First-principles data

orthorhombic BaPt2Ga (Pmmn, #59)
functional: r²SCAN
states at the Fermi level: 0.31 per eV per atom